Compound, Case, Theory, Remark, Result
cleavage of the Si–N bond of the silicon nitride cluster model Si(OH)3-NHSiH3 by NH3 in aqueous solution, "3 additional explicit H₂O, etchant at 1 mol L⁻¹, associative reaction path", r2SCAN-D4/SMD//B3LYP-D4, this method missed its lab check, "Gibbs energy of the reactant complex relative to the separated reactants (25 °C) 4.9 kJ/mol; Gibbs energy of the first transition state relative to the separated reactants (Si-O forms and H transfer, 25 °C) 49.6 kJ/mol; Gibbs energy of the first intermediate relative to the separated reactants (adduct, 25 °C) 47.1 kJ/mol; Gibbs energy of the second transition state relative to the separated reactants (H transfer, 25 °C) 49.7 kJ/mol; Gibbs energy of the second intermediate relative to the separated reactants (adduct, 25 °C) 27.3 kJ/mol; Gibbs energy of the third transition state relative to the separated reactants (Si-N forms, 25 °C) 82.4 kJ/mol"
aqueous oxidation of the Si-Si bond of SiH(GeH3)(SiH3)-SiH3 (a cluster model of SiGe) by peracetic acid, "one-step oxidation pathway at c_etchant = 1 M, model with 3 additional explicit H₂O", LC-ωPBE-D3(BJ)/SMD//B3LYP-D4, this method missed its lab check, "Gibbs energy of the reactant complex relative to the separated reactants (25 °C) 20.4 kJ/mol; Gibbs energy of the transition state relative to the separated reactants (2 Si-O bonds form, Si-Si breaks, O-O breaks and 4 H transfers, 25 °C) 131.2 kJ/mol; Gibbs energy of the product complex relative to the separated reactants (25 °C) -450.2 kJ/mol"
aqueous cleavage of the Si-O bond of Si(OH)2(O⁻)-OSiH3 (a cluster model of SiO2 in an alkali) by OH⁻, "3 additional explicit H₂O, etchant at 1 mol L⁻¹, associative reaction path", r2SCAN-D4/SMD//B3LYP-D4, this method missed its lab check; continuum solvation is poor at so high a charge, "Gibbs energy of the reactant complex relative to the separated reactants (25 °C) -8.1 kJ/mol; Gibbs energy of the first transition state relative to the separated reactants (Si-O forms, 25 °C) 47.8 kJ/mol; Gibbs energy of the intermediate relative to the separated reactants (adduct, 25 °C) 33.1 kJ/mol; Gibbs energy of the second transition state relative to the separated reactants (Si-O breaks, 25 °C) 35.9 kJ/mol; Gibbs energy of the product complex relative to the separated reactants (25 °C) -18.5 kJ/mol"
the aqueous cleavage of the Si-H bond of SiH2(SiH3)-H (a cluster model of silicon) by HF2⁻, "3 further explicit waters, etchant at 1 mol/L, associative path", ωB97M-V/C-PCM//B3LYP-D4, this method missed its lab check, "Gibbs energy of the reactant complex relative to the separated reactants (25 °C) 34.6 kJ/mol; Gibbs energy of the first transition state relative to the separated reactants (Si-F forms and 2 H transfers, 25 °C) 70.6 kJ/mol; Gibbs energy of the intermediate relative to the separated reactants (adduct, 25 °C) 63.2 kJ/mol; Gibbs energy of the second transition state relative to the separated reactants (Si-H breaks and H transfer, 25 °C) 75.9 kJ/mol; Gibbs energy of the product complex relative to the separated reactants (25 °C) -56.3 kJ/mol"
aqueous cleavage of the Si-O bond of Si(CH3)2-O in the ring Si(CH3)2O(SiH2O)2 (a cluster model of a low-k organosilicate) by HF, "3 additional explicit H₂O, etchant at 1 mol L⁻¹, associative reaction path", ωB97M-V/C-PCM//B3LYP-D4, this method missed its lab check, "Gibbs energy of the reactant complex relative to the separated reactants (25 °C) 34.7 kJ/mol; Gibbs energy of the intermediate relative to the separated reactants (adduct, 25 °C) 103.4 kJ/mol; Gibbs energy of the product complex relative to the separated reactants (25 °C) 9.8 kJ/mol"
aqueous cleavage of the Si-O bond of Si(SiH3)3-OH (a cluster model of silicon) by HF2⁻, "3 additional explicit H₂O, etchant at 1 mol L⁻¹, associative reaction path", r2SCAN-D4/SMD//B3LYP-D4, this method missed its lab check, "Gibbs energy of the reactant complex relative to the separated reactants (25 °C) 14.4 kJ/mol; Gibbs energy of the first transition state relative to the separated reactants (Si-F forms and 2 H transfers, 25 °C) 49.7 kJ/mol; Gibbs energy of the intermediate relative to the separated reactants (adduct, 25 °C) 42.6 kJ/mol; Gibbs energy of the product complex relative to the separated reactants (25 °C) 6.9 kJ/mol"
wet-etch step in which H3PO4 in water breaks the Al-N bond of the AlN cluster model Al(OH)2(H2O)-NHAl(OH)2(H2O), "microsolvated by 3 extra waters, 1 mol/L etchant, metal binds the entering ligand first", ωB97M-V/SMD//B3LYP-D4, "this method missed its lab check; includes the metal's uptake of water; the metal may hold too few waters; forms with a further bridge, which can be much lower, were left out", "Gibbs energy of the reactant complex relative to the separated reactants (25 °C) -13.4 kJ/mol; Gibbs energy of the first transition state relative to the separated reactants (Al-O forms, 25 °C) -3.8 kJ/mol; Gibbs energy of the intermediate relative to the separated reactants (with the bond whole and a new group other than water on the metal, 25 °C) -57.7 kJ/mol; Gibbs energy of the second transition state relative to the separated reactants (Al-N breaks, 25 °C) -3.1 kJ/mol; Gibbs energy of the product complex relative to the separated reactants (25 °C) -85.3 kJ/mol"
the aqueous oxidation of the Si-Ge bond of Si(GeH3)F2-GeH3 (a cluster model of SiGe) by H2O2, "3 further explicit waters, etchant at 1 mol/L, multistep oxidation", PBE0-D3(BJ)/SMD//B3LYP-D4, this method missed its lab check, "Gibbs energy of the reactant complex relative to the separated reactants (25 °C) 31.5 kJ/mol; Gibbs energy of the first transition state relative to the separated reactants (Si-O forms and H transfer, 25 °C) 39.6 kJ/mol; Gibbs energy of the intermediate relative to the separated reactants (adduct, 25 °C) 37.7 kJ/mol; Gibbs energy of the second transition state relative to the separated reactants (Ge-O forms, Si-Ge breaks, O-O breaks and 2 H transfers, 25 °C) 59.1 kJ/mol; Gibbs energy of the product complex relative to the separated reactants (25 °C) -432.1 kJ/mol"
"the aqueous oxidation of the Si-Si bond of SiH(OH)-Si on an edge of a ten-atom cage cut from silicon and capped with H, as on a (100) face (a cluster model of silicon) by H2O2", "3 further explicit waters, etchant at 1 mol/L, multistep oxidation", ωB97M-V/SMD//B3LYP-D4, this method missed its lab check, "Gibbs energy of the reactant complex relative to the separated reactants (25 °C) 22.6 kJ/mol; Gibbs energy of the first intermediate relative to the separated reactants (adduct, 25 °C) 71.9 kJ/mol; Gibbs energy of the second transition state relative to the separated reactants (H transfer, 25 °C) 77.6 kJ/mol; Gibbs energy of the second intermediate relative to the separated reactants (adduct, 25 °C) 70.6 kJ/mol; Gibbs energy of the third transition state relative to the separated reactants (Si-O forms, Si-Si breaks, O-O breaks and 3 H transfers, 25 °C) 84.6 kJ/mol; Gibbs energy of the product complex relative to the separated reactants (25 °C) -484.7 kJ/mol"
silicon–hydrogen bond hydrolysis by liquid water for silicon modeled as a Si(SiH3)3-H cluster, associative reaction in pure water with 3 more waters included explicitly, ωB97M-V/SMD//B3LYP-D4, this method missed its lab check, "Gibbs energy of the reactant complex relative to the separated reactants (25 °C) 22.3 kJ/mol; Gibbs energy of the intermediate relative to the separated reactants (adduct, 25 °C) 125.9 kJ/mol; Gibbs energy of the second transition state relative to the separated reactants (Si-H breaks and 2 H transfers, 25 °C) 145.2 kJ/mol; Gibbs energy of the product complex relative to the separated reactants (25 °C) -19.0 kJ/mol"
aqueous oxidation of the Si-Si bond of SiH3-SiH3 (a cluster model of silicon) by H2O2 with H3O⁺, "3 extra explicit H2O, preassociated etchant at 1 mol/L, concerted oxidation", ωB97M-V/SMD//B3LYP-D4, this method missed its lab check, "Gibbs energy of the reactant complex relative to the separated reactants (25 °C) 26.7 kJ/mol; Gibbs energy of the transition state relative to the separated reactants (2 Si-O bonds form, Si-Si breaks, O-O breaks and 3 H transfers, 25 °C) 134.5 kJ/mol; Gibbs energy of the product complex relative to the separated reactants (25 °C) -488.6 kJ/mol"
aqueous oxidation of the Ge-H bond of GeH(GeH3)2-H (a cluster model of germanium) by H2O2 with H3O⁺, "3 extra explicit H2O, preassociated etchant at 1 mol/L, concerted oxidation", ωB97M-V/C-PCM//B3LYP-D4, this method missed its lab check, "Gibbs energy of the reactant complex relative to the separated reactants (25 °C) 44.3 kJ/mol; Gibbs energy of the transition state relative to the separated reactants (Ge-O forms, H-O forms, Ge-H breaks, O-O breaks and H transfer, 25 °C) 133.6 kJ/mol; Gibbs energy of the product complex relative to the separated reactants (25 °C) -345.1 kJ/mol"
HF2⁻-induced Si–H bond rupture in SiH(SiH3)2-H (a molecular model of silicon) in aqueous media, "4 additional explicit H₂O, etchant at 1 mol L⁻¹, associative reaction path", LC-ωPBE-D3(BJ)/SMD//B3LYP-D4, this method missed its lab check, "Gibbs energy of the reactant complex relative to the separated reactants (25 °C) 29.6 kJ/mol; Gibbs energy of the first transition state relative to the separated reactants (Si-F forms, 25 °C) 76.4 kJ/mol; Gibbs energy of the intermediate relative to the separated reactants (adduct, 25 °C) 69.8 kJ/mol; Gibbs energy of the second transition state relative to the separated reactants (Si-H breaks and H transfer, 25 °C) 83.3 kJ/mol; Gibbs energy of the product complex relative to the separated reactants (25 °C) -29.8 kJ/mol"
aqueous cleavage of the Zr-O bond of Zr(OH)3-OSi(OH)3 (a cluster model of a silicate of Zr) by acid hydrolysis with H3O⁺, "hydrolysis reaction, 3 additional explicit waters, etchant concentration 1 mol/L", ωB97M-V/SMD//B3LYP-D4, "this method missed its lab check; includes the metal's uptake of water; the metal may hold too few waters; forms with a further bridge, which can be much lower, were left out", "Gibbs energy of the reactant complex relative to the separated reactants (25 °C) -60.3 kJ/mol; Gibbs energy of the transition state relative to the separated reactants (Zr-O breaks, 25 °C) 3.4 kJ/mol; Gibbs energy of the product complex relative to the separated reactants (25 °C) -36.0 kJ/mol"
aqueous cleavage of the Si-N bond of Si(SiH3)(NH2)2-NHSiH3 (a cluster model of silicon-rich nitride) by HF2⁻, "3 additional explicit H₂O, etchant at 1 mol L⁻¹, associative reaction path", LC-ωPBE-D3(BJ)/SMD//B3LYP-D4, this method missed its lab check, "Gibbs energy of the reactant complex relative to the separated reactants (25 °C) 26.6 kJ/mol; Gibbs energy of the first transition state relative to the separated reactants (Si-F forms, 25 °C) 31.6 kJ/mol; Gibbs energy of the first intermediate relative to the separated reactants (adduct, 25 °C) -29.7 kJ/mol; Gibbs energy of the second transition state relative to the separated reactants (Si-F forms, 25 °C) 35.3 kJ/mol; Gibbs energy of the second intermediate relative to the separated reactants (adduct, 25 °C) 10.1 kJ/mol; Gibbs energy of the third transition state relative to the separated reactants (H transfer, 25 °C) 28.8 kJ/mol"
"breaking of the Si-O bond in a cluster model of SiO2, Si(OSiH3)2Cl-OSiH3, on reaction with HF2⁻ in the aqueous phase", "3 additional explicit H₂O, etchant at 1 mol L⁻¹, associative reaction path", PBE0-D3(BJ)/SMD//B3LYP-D4, this method missed its lab check, "Gibbs energy of the reactant complex relative to the separated reactants (25 °C) 38.1 kJ/mol; Gibbs energy of the first transition state relative to the separated reactants (Si-F forms, 25 °C) 49.9 kJ/mol; Gibbs energy of the first intermediate relative to the separated reactants (adduct, 25 °C) 25.6 kJ/mol; Gibbs energy of the second intermediate relative to the separated reactants (adduct, 25 °C) 42.9 kJ/mol; Gibbs energy of the third transition state relative to the separated reactants (Si-O breaks, 25 °C) 57.2 kJ/mol; Gibbs energy of the product complex relative to the separated reactants (25 °C) 4.3 kJ/mol"